Computed values

Ti3GeC2 (P63/mmc), temperature: 1600 by PET-MAD, by classical dynamics at 300 K -> linear thermal expansion coefficient at 300 K from molecular dynamics with a universal interatomic potential 8.3 10⁻⁶/K